* self-trapped holes (a peroxide at charge +2) in amorphous InGaZnO4 of low density (4.75 g/cm³), on atoms within a few Å of an O site at the top of the valence band, originally bonded to Zn at 1.87 Å, In at 2.08 Å, In at 2.10 Å: HSE06 (relaxed in HSE06) (remark: a learned potential made the glass; not checked against measurements, and a related check on crystals missed; one site in one model) (+2/0) level's depth below the conduction band minimum 1.88 eV, (+2/+1) level's depth below the conduction band minimum 1.43 eV, (+1/0) level's depth below the conduction band minimum 2.34 eV, (+2/0) level relative to the valence band maximum 0.87 eV, (+2/+1) level relative to the valence band maximum 1.33 eV, (+1/0) level relative to the valence band maximum 0.42 eV
* O_i defect in amorphous In-Ga-Zn oxide, cation ratio In:Ga:Zn = 1:2:1, at a site where it rests at charge 0 as a peroxide ion, with O bonded to Zn at 2.00 Å, Zn at 2.03 Å, Zn at 2.14 Å, and O bonded to Ga at 2.03 Å: DD-PBE0 (remark: a learned potential made the glass; not checked against measurements, and a related check on crystals missed; one site in one model) (0/-2) level's depth below the conduction band minimum 1.51 eV, (0/-2) level relative to the valence band maximum 2.37 eV